Computed values

* Mg₃V₂O₈ [R3̄m]: derived from AMSET without the carriers' screening of phonons (r²SCAN's bands fitted to HSE06's, with spin-orbit coupling), and from the phonons' Boltzmann equation (r²SCAN) maximum n-type thermoelectric figure of merit at 900 K (κ_L scaled from 300 K) 0.030
* CdGaSbS [Pmn2₁], temperature: 300: derived from AMSET without the carriers' screening of phonons (r²SCAN's bands fitted to HSE06's, with spin-orbit coupling), and from the phonons' Boltzmann equation (r²SCAN) maximum n-type thermoelectric figure of merit at 900 K (κ_L scaled from 300 K) 0.23